Calculated properties

At the RPBE level, CsNO3 (space group P31) shows a formation enthalpy of -0.89 eV per atom. In the lab, CsNO3 (P31) shows a formation enthalpy of -506 kJ/mol (298 K).
According to vdW-DF-cx, Cs3Sb2I9 (space group P-3m1) has a formation enthalpy of -0.92 eV per atom.